First-principles data

- CuSF (P-1): r2SCAN ΔEf -0.97 eV/atom
- Y3SiSe2 (Immm), (001) surface: r2SCAN work function 2.92 eV
- orthorhombic LiMgIn₃P₄ (#23): HSE06 computed energy gap 1.77 eV
- rhombohedral ordered Hf₀.₅Zr₂.₅N₄ (#166), (011̄2) face: r2SCAN (remark: may be polar) γ_surf 2.16 J/m²
- tetragonal Mg₅ZnSn₆Sb₁₂ (#82): HSE06, with r2SCAN's spin-orbit correction computed band gap energy Eg of the photodiode material 0.43 eV
- tetragonal ordered Hg₀.₅Cd₀.₅Te (#122), temperature: 300: r2SCAN phonon thermal conductivity along the c axis at room temperature from r2SCAN Boltzmann transport calculations 0.91 W/(m·K)
- monoclinic Cu₂B₂SeS₃ (#5): r2SCAN optical dielectric constant 8.08, minimum optical phonon frequency at q = 0 90 1/cm, highest Γ-point phonon frequency including LO–TO splitting 669 1/cm
- orthorhombic BaZn₂O₃ (#71): r2SCAN (remark: without LO-TO splitting) highest-frequency Γ mode without LO–TO splitting 552 1/cm
- tetragonal MgW₂O₆ (#136), temperature: 300, grain: 50: Boltzmann equation in PET-MAD, on a structure that the potential relaxed and DFT didn't average lattice thermal conductivity at room temperature for a grain size of 50 nm (BTE, machine-learning potential) 5.40 W/(m·K)
- tetragonal PaMn₂ (#139): r2SCAN ωp,mid/ωp,max (principal values) 1, solar absorption efficiency of a flat surface 37 %, visible light transmittance of a film 10 nm thick 20 %, negative of the ratio of the real to the imaginary part of the permittivity at 633 nm 0.44, reflectivity R(λ = 633 nm) 68 %, reflectance contrast between polarisations at 633 nm 3 points
- KSbSe2 (C2/c), temperature: 600, bands: hse06, doping: 21: Boltzmann transport with scattering in proportion to the density of states (r2SCAN's bands fitted to HSE06's, with spin-orbit coupling) S (n-type, 10²¹ cm⁻³, 600 K, 1/τ ∝ DOS) -60 μV K⁻¹, p-type Seebeck coefficient S (p = 10²¹ cm⁻³, T = 600 K, τ⁻¹ ∝ DOS) 25 μV K⁻¹
- orthorhombic LiCd₂AlTe₄ (#31): r2SCAN+rVV10 magnetic moment 0.00 Bohr magnetons per atom